Computed values

compound	functional	remark	ΔH(298 K) of reaction [kJ mol⁻¹]
gas-phase reaction TiCp(OMe)3 + H2 → TiCpH(OMe)2 + MeOH	r²SCAN-D4//PBE0-D3(BJ)	not checked against measurements	129.0